Compound  Space group  Case  Method  Result  lab value
S1 Zn1  P6₃mc, #186  P = 12 GPa  RPBE  computed bandgap 2.68 eV  S1 Zn1 (4H, P63mc) at ambient pressure: band gap 3.85 eV
Al1 H1 O2  -  sheet, +2.4% in-plane uniaxial strain perpendicular to the shortest lattice vector  revPBE  electron affinity 1.10 eV  -
Al4P2AsSb  Pmm2  -1% uniaxial strain along [010]  LDA  strain energy 0.784 meV atom⁻¹; stress along the uniaxial loading direction (positive for tension) -1.116 GPa  -
Al6 Nb4 Si3 Zn3  Pmm2, #25  -  PET-OMat-S (machine-learned potential)  incompressibility 129 GPa  -